Calculations on initially pristine α-MoO₃(010) with HF adsorbed at 7.0 nm⁻² (cell area 1.29 nm²) with r2SCAN+rVV10 (remark: a rebuilt layer, which a real surface needn't reach; the slab may be too thin) yield a mean Bader charge before the modification (lifted surface Mo bonded to 5 F of the added atoms) of 2.80 e, a mean Bader charge after the modification (lifted surface Mo bonded to 5 F of the added atoms) of 3.03 e, a mean length of the intact back bonds to O before the modification (lifted surface Mo bonded to 5 F of the added atoms) of 1.750 Å and a mean length of the intact back bonds to O after the modification (lifted surface Mo bonded to 5 F of the added atoms) of 1.653 Å.
Calculations on β-Si₃N₄(0001) (6.0 NH₂/nm², 6.0 NH/nm²) after uptake of 4.0 HCl/nm² (cell area 1.50 nm²) with r2SCAN+rVV10 yield a mean Bader charge before the modification (surface Si bonded to 1 Cl of the added atoms) of 3.22 e, a mean Bader charge after the modification (surface Si bonded to 1 Cl of the added atoms) of 3.18 e, a mean length of the intact back bonds to N before the modification (surface Si bonded to 1 Cl of the added atoms) of 1.723 Å and a mean length of the intact back bonds to N after the modification (surface Si bonded to 1 Cl of the added atoms) of 1.708 Å.
Calculations on MgO(100), bare before modification, with each of 5.7 O per nm² replaced by 2 Br (cell area 1.41 nm²) with r2SCAN+rVV10 (remark: a rebuilt layer, which a real surface needn't reach) yield a mean Bader charge before the modification (surface Mg bonded to 1 Br of the added atoms) of 1.74 e, a mean Bader charge after the modification (surface Mg bonded to 1 Br of the added atoms) of 1.73 e, a mean length of the intact back bonds to O before the modification (surface Mg bonded to 1 Br of the added atoms) of 2.098 Å and a mean length of the intact back bonds to O after the modification (surface Mg bonded to 1 Br of the added atoms) of 2.057 Å.
With r2SCAN+rVV10, we obtain for H/Ir(100) with 10.2 H atoms nm⁻² adsorbed on the originally clean surface (cell area 1.18 nm²) a mean Bader charge before the modification (surface Ir bonded to 1 H of the added atoms) of -0.06 e, a mean Bader charge after the modification (surface Ir bonded to 1 H of the added atoms) of 0.05 e, a mean length of the intact back bonds to Ir before the modification (surface Ir bonded to 1 H of the added atoms) of 2.673 Å and a mean length of the intact back bonds to Ir after the modification (surface Ir bonded to 1 H of the added atoms) of 2.679 Å.
With r2SCAN+rVV10, we obtain for initially bare Si(100), with buckled dimers (p(2×2)), after adsorbing 10.2 F per nm² (1.18 nm² cell) (remark: a rebuilt layer, which a real surface needn't reach) a mean Bader charge before the modification (surface Si bonded to 1 F of the added atoms) of -0.01 e, a mean Bader charge after the modification (surface Si bonded to 1 F of the added atoms) of 0.96 e, a mean length of the intact back bonds to Si before the modification (surface Si bonded to 1 F of the added atoms) of 2.352 Å and a mean length of the intact back bonds to Si after the modification (surface Si bonded to 1 F of the added atoms) of 2.367 Å.
With r2SCAN+rVV10, we obtain for the reconstructed fluorinated monoclinic ZrO₂(-111) surface bearing F, after adsorption of 6.0 HF/nm² (cell area 1.33 nm²) (remark: a rebuilt layer, which a real surface needn't reach) a mean Bader charge before the modification (surface Zr bonded to 1 F of the added atoms) of 2.74 e, a mean Bader charge after the modification (surface Zr bonded to 1 F of the added atoms) of 2.81 e, a mean length of the intact back bonds to F, O before the modification (surface Zr bonded to 1 F of the added atoms) of 2.199 Å and a mean length of the intact back bonds to F, O after the modification (surface Zr bonded to 1 F of the added atoms) of 2.169 Å.
With r2SCAN+rVV10, we obtain for initially pristine α-Al₂O₃(0001) with HF adsorbed at 7.3 nm⁻² (cell area 1.37 nm²) (remark: a rebuilt layer, which a real surface needn't reach) a mean Bader charge before the modification (lifted surface O bonded to 2 H of the added atoms) of -1.71 e, a mean Bader charge after the modification (lifted surface O bonded to 2 H of the added atoms) of -1.31 e, a mean length of the intact back bonds to Al before the modification (lifted surface O bonded to 2 H of the added atoms) of 1.687 Å and a mean length of the intact back bonds to Al after the modification (lifted surface O bonded to 2 H of the added atoms) of 1.893 Å.
Calculations on NiO(100), bare before modification, with each of 5.8 O per nm² replaced by 2 Cl (cell area 1.38 nm²) with r2SCAN+rVV10 (remark: a rebuilt layer, which a real surface needn't reach) yield a mean Bader charge before the modification (lifted surface Ni bonded to 4 Cl of the added atoms) of 1.24 e and a mean Bader charge after the modification (lifted surface Ni bonded to 4 Cl of the added atoms) of 1.11 e.
With r2SCAN+rVV10, we obtain for AlN(10-10), bare before modification, with each of 6.5 N per nm² replaced by 3 F (cell area 0.93 nm²) (remark: a rebuilt layer, which a real surface needn't reach) a mean Bader charge before the modification (lifted surface Al bonded to 4 F of the added atoms) of 2.43 e and a mean Bader charge after the modification (lifted surface Al bonded to 4 F of the added atoms) of 2.61 e.
With r2SCAN+rVV10, we obtain for hydroxylated monoclinic HfO₂ (001) slab, 7.6 bridging OH per nm², 7.6 OH per nm² replaced by F (cell area 1.05 nm²) a mean Bader charge before the modification (surface Hf bonded to 2 F of the added atoms) of 2.71 e, a mean Bader charge after the modification (surface Hf bonded to 2 F of the added atoms) of 2.74 e, a mean length of the intact back bonds to O before the modification (surface Hf bonded to 2 F of the added atoms) of 2.134 Å and a mean length of the intact back bonds to O after the modification (surface Hf bonded to 2 F of the added atoms) of 2.106 Å.
With r2SCAN+rVV10, we obtain for initially bare Pd(111), after adsorbing 15.3 H per nm² (0.79 nm² cell) (remark: its electronic state is in doubt; r2SCAN+rVV10's magnetism here may be an artefact) a mean Bader charge before the modification (surface Pd bonded to 3 H of the added atoms) of -0.04 e, a mean Bader charge after the modification (surface Pd bonded to 3 H of the added atoms) of 0.10 e, a mean length of the intact back bonds to Pd before the modification (surface Pd bonded to 3 H of the added atoms) of 2.754 Å and a mean length of the intact back bonds to Pd after the modification (surface Pd bonded to 3 H of the added atoms) of 2.765 Å.
With r2SCAN+rVV10, we obtain for 4H-SiC(0001), with one H on each top Si atom, after adsorbing 6.1 HCl per nm² (cell area 0.98 nm²) (remark: a rebuilt layer, which a real surface needn't reach; on the hexagonally stacked one of this polytype's two terraces) a mean Bader charge before the modification (lifted surface Si bonded to 2 Cl of the added atoms) of 2.87 e, a mean Bader charge after the modification (lifted surface Si bonded to 2 Cl of the added atoms) of 2.93 e, a mean length of the intact back bonds to C before the modification (lifted surface Si bonded to 2 Cl of the added atoms) of 1.879 Å and a mean length of the intact back bonds to C after the modification (lifted surface Si bonded to 2 Cl of the added atoms) of 1.847 Å.
Calculations on Ge(100)-p(2×2) + 1.6 HF/nm², adsorbed on the bare buckled-dimer surface (cell area 1.28 nm²) with r2SCAN+rVV10 yield a mean Bader charge before the modification (surface Ge bonded to 1 F of the added atoms) of 0.10 e, a mean Bader charge after the modification (surface Ge bonded to 1 F of the added atoms) of 0.68 e, a mean length of the intact back bonds to Ge before the modification (surface Ge bonded to 1 F of the added atoms) of 2.528 Å and a mean length of the intact back bonds to Ge after the modification (surface Ge bonded to 1 F of the added atoms) of 2.473 Å.
Calculations on N/Cu(111) with 4.6 N atoms nm⁻² adsorbed on the originally clean surface (cell area 0.66 nm²) with r2SCAN+rVV10 (remark: a rebuilt layer, which a real surface needn't reach) yield a mean Bader charge before the modification (surface Cu bonded to 1 N of the added atoms) of -0.03 e, a mean Bader charge after the modification (surface Cu bonded to 1 N of the added atoms) of 0.24 e, a mean length of the intact back bonds to Cu before the modification (surface Cu bonded to 1 N of the added atoms) of 2.512 Å and a mean length of the intact back bonds to Cu after the modification (surface Cu bonded to 1 N of the added atoms) of 2.527 Å.
Calculations on OH-terminated amorphous Ta₂O₅ (restructured, HF uptake of 4.7 molecules nm⁻²) (cell area 1.27 nm²) with r2SCAN+rVV10 (remark: a rebuilt layer, which a real surface needn't reach; one patch of a glass that a learned potential made) yield a mean Bader charge before the modification (surface Ta bonded to 1 F of the added atoms) of 3.02 e, a mean Bader charge after the modification (surface Ta bonded to 1 F of the added atoms) of 3.10 e, a mean length of the intact back bonds to O before the modification (surface Ta bonded to 1 F of the added atoms) of 1.950 Å and a mean length of the intact back bonds to O after the modification (surface Ta bonded to 1 F of the added atoms) of 1.969 Å.
With r2SCAN+rVV10, we obtain for NiAl(110) slab, initially bare, with H surface coverage of 1.1 atoms per square nanometre (cell area 0.92 nm²) a mean Bader charge before the modification (surface Ni bonded to 1 H of the added atoms) of -1.81 e, a mean Bader charge after the modification (surface Ni bonded to 1 H of the added atoms) of -1.49 e, a mean length of the intact back bonds to Al before the modification (surface Ni bonded to 1 H of the added atoms) of 2.448 Å and a mean length of the intact back bonds to Al after the modification (surface Ni bonded to 1 H of the added atoms) of 2.475 Å.
Calculations on fluorinated rutile SnO2(110), with 4.7 terminal F and 4.7 bridging F per nm², after replacing 2.3 O per nm² by 2 F each (1.29 nm² cell) with r2SCAN+rVV10 (remark: a rebuilt layer, which a real surface needn't reach; sensitive to the slab's thickness) yield a mean Bader charge before the modification (surface Sn bonded to 1 F of the added atoms) of 2.65 e, a mean Bader charge after the modification (surface Sn bonded to 1 F of the added atoms) of 2.68 e, a mean length of the intact back bonds to F, O before the modification (surface Sn bonded to 1 F of the added atoms) of 2.074 Å and a mean length of the intact back bonds to F, O after the modification (surface Sn bonded to 1 F of the added atoms) of 2.056 Å.
With r2SCAN+rVV10, we obtain for S/Mo(110) with 4.8 S atoms nm⁻² adsorbed on the originally clean surface (cell area 0.84 nm²) a mean Bader charge before the modification (surface Mo bonded to 1 S of the added atoms) of -0.07 e, a mean Bader charge after the modification (surface Mo bonded to 1 S of the added atoms) of 0.20 e, a mean length of the intact back bonds to Mo before the modification (surface Mo bonded to 1 S of the added atoms) of 2.695 Å and a mean length of the intact back bonds to Mo after the modification (surface Mo bonded to 1 S of the added atoms) of 2.704 Å.
With r2SCAN+rVV10, we obtain for Si0.5Ge0.5(100)-(2×1), with one H on each dimer atom, after adsorbing 3.3 HF per nm² (1.23 nm² cell) (remark: a rebuilt layer, which a real surface needn't reach; one random arrangement of the alloy) a mean Bader charge before the modification (surface Si bonded to 1 H of the added atoms) of 0.46 e, a mean Bader charge after the modification (surface Si bonded to 1 H of the added atoms) of 1.17 e, a mean length of the intact back bonds to Ge, Si before the modification (surface Si bonded to 1 H of the added atoms) of 2.383 Å and a mean length of the intact back bonds to Ge, Si after the modification (surface Si bonded to 1 H of the added atoms) of 2.361 Å.
With r2SCAN+rVV10, we obtain for initially bare wurtzite ZnO(10-10), after adsorbing 11.9 H per nm² (1.34 nm² cell) a mean Bader charge before the modification (surface Zn bonded to 1 H of the added atoms) of 1.24 e, a mean Bader charge after the modification (surface Zn bonded to 1 H of the added atoms) of 1.04 e, a mean length of the intact back bonds to O before the modification (surface Zn bonded to 1 H of the added atoms) of 1.888 Å and a mean length of the intact back bonds to O after the modification (surface Zn bonded to 1 H of the added atoms) of 2.050 Å.
With r2SCAN+rVV10, we obtain for initially bare Ru(10-10), after adsorbing 4.4 O per nm² (0.92 nm² cell) (remark: r2SCAN+rVV10's magnetism here may be an artefact) a mean Bader charge before the modification (surface Ru bonded to 1 O of the added atoms) of -0.04 e, a mean Bader charge after the modification (surface Ru bonded to 1 O of the added atoms) of 0.28 e, a mean length of the intact back bonds to Ru before the modification (surface Ru bonded to 1 O of the added atoms) of 2.633 Å and a mean length of the intact back bonds to Ru after the modification (surface Ru bonded to 1 O of the added atoms) of 2.655 Å.
Calculations on a rearranged form of fluorinated rutile TiO2(110), with terminal F and bridging F, after adsorbing 1.7 HF per nm² (1.15 nm² cell) with r2SCAN+rVV10 (remark: a rebuilt layer, which a real surface needn't reach; sensitive to the slab's thickness) yield a mean Bader charge before the modification (surface Ti bonded to 1 F of the added atoms) of 2.36 e, a mean Bader charge after the modification (surface Ti bonded to 1 F of the added atoms) of 2.39 e, a mean length of the intact back bonds to F, O before the modification (surface Ti bonded to 1 F of the added atoms) of 2.009 Å and a mean length of the intact back bonds to F, O after the modification (surface Ti bonded to 1 F of the added atoms) of 1.947 Å.
With r2SCAN+rVV10, we obtain for the restructured bare (010) surface of β-Ga₂O₃ following adsorption of 15.3 molecules of HCl per square nanometer (cell area 1.37 nm²) (remark: a rebuilt layer, which a real surface needn't reach) a mean Bader charge before the modification (surface Ga bonded to 1 Cl of the added atoms) of 1.97 e, a mean Bader charge after the modification (surface Ga bonded to 1 Cl of the added atoms) of 1.96 e, a mean length of the intact back bonds to O before the modification (surface Ga bonded to 1 Cl of the added atoms) of 1.922 Å and a mean length of the intact back bonds to O after the modification (surface Ga bonded to 1 Cl of the added atoms) of 1.959 Å.
Calculations on fluorinated bixbyite In₂O₃(111) (3.4 bridging F/nm²) after adsorption of 3.4 HF/nm² (cell area 1.78 nm²) with r2SCAN+rVV10 (remark: a rebuilt layer, which a real surface needn't reach) yield a mean Bader charge before the modification (surface In bonded to 1 F of the added atoms) of 1.95 e, a mean Bader charge after the modification (surface In bonded to 1 F of the added atoms) of 2.00 e, a mean length of the intact back bonds to F, O before the modification (surface In bonded to 1 F of the added atoms) of 2.194 Å and a mean length of the intact back bonds to F, O after the modification (surface In bonded to 1 F of the added atoms) of 2.206 Å.
Calculations on initially bare Al(110), after adsorbing 17.8 O per nm² (0.90 nm² cell) with r2SCAN+rVV10 (remark: a rebuilt layer, which a real surface needn't reach) yield a mean Bader charge before the modification (lifted surface Al bonded to 4 O of the added atoms) of -0.04 e, a mean length of the intact back bonds to Al before the modification (lifted surface Al bonded to 4 O of the added atoms) of 2.796 Å and a mean length of the intact back bonds to Al after the modification (lifted surface Al bonded to 4 O of the added atoms) of 2.890 Å.
With r2SCAN+rVV10, we obtain for monolayer MoS₂ with 8.6 × 10¹⁴ cm⁻² of adsorbed oxygen (cell area 1.40 nm²) (remark: a rebuilt layer, which a real surface needn't reach) a mean Bader charge before the modification (surface S bonded to 3 O of the added atoms) of -0.66 e and a mean Bader charge after the modification (surface S bonded to 3 O of the added atoms) of 2.48 e.
Calculations on a rearranged form of bare C54-TiSi2(001), after adsorbing 11.5 H per nm² (cell area 1.57 nm²) with r2SCAN+rVV10 (remark: a rebuilt layer, which a real surface needn't reach) yield a mean Bader charge before the modification (surface Si bonded to 2 H of the added atoms) of -0.57 e, a mean Bader charge after the modification (surface Si bonded to 2 H of the added atoms) of 0.50 e, a mean length of the intact back bonds to Si, Ti before the modification (surface Si bonded to 2 H of the added atoms) of 2.599 Å and a mean length of the intact back bonds to Si, Ti after the modification (surface Si bonded to 2 H of the added atoms) of 2.663 Å.
With r2SCAN+rVV10, we obtain for initially bare RuAl(110), after adsorbing 12.0 S per nm² (1.00 nm² cell) (remark: a rebuilt layer, which a real surface needn't reach; r2SCAN+rVV10's magnetism here may be an artefact) a mean Bader charge before the modification (surface Ru bonded to 3 S of the added atoms) of -1.83 e, a mean Bader charge after the modification (surface Ru bonded to 3 S of the added atoms) of -0.79 e, a mean length of the intact back bonds to Al before the modification (surface Ru bonded to 3 S of the added atoms) of 2.577 Å and a mean length of the intact back bonds to Al after the modification (surface Ru bonded to 3 S of the added atoms) of 2.655 Å.
With r2SCAN+rVV10, we obtain for OH-terminated amorphous InGaZnO₄ (restructured, HCl uptake of 0.9 molecules nm⁻²) (cell area 1.16 nm²) (remark: a rebuilt layer, which a real surface needn't reach; one patch of a glass that a learned potential made) a mean Bader charge before the modification (surface O bonded to 1 H of the added atoms) of -1.24 e, a mean Bader charge after the modification (surface O bonded to 1 H of the added atoms) of -1.25 e, a mean length of the intact back bonds to Zn before the modification (surface O bonded to 1 H of the added atoms) of 1.937 Å and a mean length of the intact back bonds to Zn after the modification (surface O bonded to 1 H of the added atoms) of 2.052 Å.
With r2SCAN+rVV10, we obtain for initially bare (110)-oriented InP after a surface uptake of 6.1 × 10¹⁴ HCl/cm² (cell area 1.47 nm²) (remark: a rebuilt layer, which a real surface needn't reach) a mean Bader charge before the modification (surface In bonded to 1 Cl of the added atoms) of 0.90 e, a mean Bader charge after the modification (surface In bonded to 1 Cl of the added atoms) of 1.15 e, a mean length of the intact back bonds to P before the modification (surface In bonded to 1 Cl of the added atoms) of 2.533 Å and a mean length of the intact back bonds to P after the modification (surface In bonded to 1 Cl of the added atoms) of 2.532 Å.
Calculations on initially bare GaAs(110), after adsorbing 2.2 HF per nm² (1.35 nm² cell) with r2SCAN+rVV10 yield a mean Bader charge before the modification (surface Ga bonded to 1 F of the added atoms) of 0.68 e, a mean Bader charge after the modification (surface Ga bonded to 1 F of the added atoms) of 1.15 e, a mean length of the intact back bonds to As before the modification (surface Ga bonded to 1 F of the added atoms) of 2.416 Å and a mean length of the intact back bonds to As after the modification (surface Ga bonded to 1 F of the added atoms) of 2.456 Å.
With r2SCAN+rVV10, we obtain for a rearranged form of hydroxylated hexagonal La2O3(0001), with OH, after replacing 7.5 OH per nm² by Br (1.20 nm² cell) (remark: a rebuilt layer, which a real surface needn't reach) a mean Bader charge before the modification (surface La bonded to 2 Br of the added atoms) of 2.13 e, a mean Bader charge after the modification (surface La bonded to 2 Br of the added atoms) of 2.07 e, a mean length of the intact back bonds to O before the modification (surface La bonded to 2 Br of the added atoms) of 2.481 Å and a mean length of the intact back bonds to O after the modification (surface La bonded to 2 Br of the added atoms) of 2.370 Å.